First-principles data

When a free-standing 2D crystal of monoclinic HgIrCl₆ in C2 (2 ML) is calculated with r2SCAN+D3(BJ) (remark: doubtful: the average over energy may be far from the value at the Fermi level itself, and can even change the other way), the electronic DOS in a window of about ±0.2 eV centered on the Fermi energy is 0.609 states/eV per atom.